Computed values

crystal  symmetry  functional  result
Ba12PtAu6  R-3  r2SCAN  Ba–Pt nearest-neighbor distance 3.10 Å; Ba–Au nearest-neighbor distance 3.22 Å
hexagonal CrNiGe  P-62m  r2SCAN  Ni–Ge nearest-neighbor distance 2.35 Å; Cr–Ge nearest-neighbor distance 2.58 Å